Calculated properties

A Ge-for-Zr substitution next to a Si-for-Zr substitution in monoclinic zirconia [P2₁/c] (charge state 0, C1 symmetry) was studied in RPBE at r²SCAN's lattice, where its mean separation of the defect's silicon atom from 4 neighbouring oxygen atoms equals 1.680 Å.